Computed values

| compound | system | theory | remark | average length of the stretching bonds [Å] |
|---|---|---|---|---|
| alpha-cristobalite SiO₂ (101) surface carrying 4.9 × 10¹⁴ single silanols/cm² | band of the symmetric Hf-N stretch of N bonded to two C and Hf (mixed with the rock of CH3 bonded to N; symmetric N-C stretch of CH3 bonded to N; one mode per cell) at the reacting site after the step Mg-O-H* + Hf(NMe2)4 → Mg-O-Hf(NMe2)3* + HNMe2 (earlier: MgCp2 binds at O-H and loses Cp as CpH, then H2O replaces the grafted group's Cp with OH, releasing CpH), 1.6 nm² surface cell | rev-vdW-DF2 | the product may have lower forms | 2.047 |